Computed values

modified spinel magnesium orthosilicate, In-on-Si substitution, 1-in-4 replacement by r²SCAN -> theoretical largest energy gap near the Fermi level 3.951 eV, theoretical E_LUMO − E_HOMO 0.232 eV; vs observed: undoped Mg2SiO4 (forsterite, Pnma): band gap 7.8 eV
Ga5P2Sb3 (100) surface (Imm2), film thickness 6.2 Å by HSE -> CBM depth below vacuum 4.60 eV
Mg2MnCl6, neutral Mn-on-Mg antisite in a sheet, 27-atom cell by r2SCAN+rVV10 -> theoretical largest energy gap near the Fermi level 3.137 eV, theoretical E_LUMO − E_HOMO 3.137 eV
Ru2CoCuAl4 (110) surface (P4mm), film thickness 10.5 Å by GGA-PBEsol -> near-Fermi-level density of states (DOS, window half-width ≈ 0.2 eV) 0.656 states/eV per atom, spin polarisation near the Fermi level -2.12 %, highest spin magnetic moment among all atomic sites 0.195 Bohr magnetons